Calculated properties

α-Al2O3 (space group R-3c, rhombohedral), N replacing O paired with Hf replacing Al (NO–HfAl), charge +1, spin 1/2, about C1 symmetry, nucleus: O with 3 Al at 1.85 to 2.02 Å and 1 Hf at 1.97 Å, 4.06 Å from the atom with the most spin | r2SCAN on HSE06 geometries | CQ(¹⁷O): 2.10 MHz | Voronoi atomic spin population ρ: 0.019 electrons
rutile TiO2 (space group P4_2/mnm, tetragonal), Ni replacing Ti (NiTi), charge -2, spin 1, about D2h symmetry, nucleus: O with 3 Ti at 1.94 to 1.97 Å, 4.53 Å from the atom with the most spin, mean of 2 alike | r2SCAN on HSE06 geometries | CQ(¹⁷O): 1.30 MHz | Voronoi atomic spin population ρ: 0.002 electrons
o-HfO2 (space group Pca2_1, orthorhombic), Ti replacing Hf paired with Si replacing Hf (TiHf–SiHf), charge +1, spin 1/2, about C1 symmetry, nucleus: O with 1 Si at 1.83 Å and 2 Hf at 2.47 to 2.58 Å, with the most spin | r2SCAN on HSE06 geometries (remark: a lower, rearranged state exists; the electron may be partly the host's own) | CQ(¹⁷O): -10.2 MHz | Voronoi atomic spin population ρ: 0.685 electrons
tetragonal GeO2, vacant Ge site paired with Sb replacing Ge (VGe–SbGe), charge -2, spin 1/2, about C1 symmetry, nucleus: O with 2 Ge at 1.91 Å, with the most spin | PBEsol on HSE06 geometries (remark: the sign means little, as η is near 1) | CQ(¹⁷O): -6.76 MHz
ordered Hf0.5Zr0.5O2 (space group Pc, monoclinic), Cr replacing Hf (CrHf), polar orthorhombic phase, Hf and Zr in alternate (001) planes, charge 0, spin 1, about C1 symmetry, nucleus: O with 1 Cr at 1.97 Å, 2 Zr at 2.15 to 2.28 Å and 1 Hf at 2.40 Å, 1.97 Å from the atom with the most spin | r2SCAN on HSE06 geometries | CQ(¹⁷O): -3.06 MHz | Voronoi atomic spin population ρ: -0.028 electrons
cubic Y2O3, Ti replacing Y (TiY), charge +2, spin 1/2, on the Y site with 6 O at a mean 2.28 Å, about C1 symmetry, nucleus: O with 3 Y at 2.25 to 2.36 Å, with the most spin | r2SCAN on HSE06 geometries | CQ(¹⁷O): -13.0 MHz | Voronoi atomic spin population ρ: 0.722 electrons
α-quartz SiO2, Zr replacing Si paired with Zr replacing Si (ZrSi–ZrSi), charge -1, spin 1/2, about C1 symmetry, nucleus: O with 1 Si at 1.59 Å and 1 Zr at 1.97 Å, 1.97 Å from the atom with the most spin | r2SCAN on HSE06 geometries (remark: a lower, rearranged state exists) | CQ(¹⁷O): -2.49 MHz | Voronoi atomic spin population ρ: 0.021 electrons
monoclinic ZrO2 (space group P21/c), Rh on Zr's site, charge +2, spin 3/2, about C1 symmetry, nucleus: O with 3 Zr at 2.18 to 2.25 Å and 1 O at 2.49 Å, 2.87 Å from the atom with the most spin | r2SCAN on HSE06 geometries (remark: a lower, rearranged state exists) | CQ(¹⁷O): -10.9 MHz | Voronoi atomic spin population ρ: 0.693 electrons
hafnon (HfSiO4), N replacing O paired with B replacing Si (NO–BSi), charge -1, spin 1/2, about Cs symmetry, nucleus: O with 1 Si at 1.62 Å and 2 Hf at 2.11 to 2.25 Å, 2.88 Å from the atom with the most spin, mean of 2 alike | HSE (remark: the sign means little, as η is near 1) | CQ(¹⁷O): 2.54 MHz | EFG asymmetry parameter η: 0.97
antiferrodistortive SrTiO3, Rh replacing Ti (RhTi), charge +1, spin 1, about C1 symmetry, nucleus: O with 1 Rh at 1.95 Å, 1 Ti at 2.02 Å and 3 Sr at 2.69 to 2.77 Å, 1.95 Å from the atom with the most spin, mean of 2 alike | r2SCAN on HSE06 geometries (remark: some of the distortion may be the host's own) | CQ(¹⁷O): -6.39 MHz | Voronoi atomic spin population ρ: 0.056 electrons